Calculated properties

Ba4ZrTi3(BO3)8 [R-3c, rhombohedral]
functional: r²SCAN+rVV10
mean atomic volume: 12.1 Å3/atom

MgTi3O4 [P-1, triclinic]
functional: r²SCAN+U
mean atomic volume: 10.7 Å3/atom